Simulation summary

## alpha-quartz silicon dioxide, Zr<sub>i</sub> diffusion, path: the lowest for long-range travel along one line, charge +2
HSE06 hybrid DFT results
remark: the supercell may bias an open shell's anisotropy; not checked against measurements
biaxial strain sensitivity of the activation energy for migration, (001) plane, tension positive: -48 meV/%
smallest signed change in migration barrier per unit tensile strain over all orientations, uniaxial stress along [100]: -46 meV/%
max. dE_m/dε over orientations (uniaxial stress ∥ [100], tensile ε > 0): 5 meV/%

## hafnium monosilicide (HfSi) (Pnma, #62), off-center N on Si's site
RPBE + defect scattering theory results
remark: not checked against measurements; only the initial slope, as a whole at.% may add far less; spin-orbit coupling would change it
direction-averaged residual resistivity per atomic percent in the dilute limit: 40.0 μΩ cm per at.%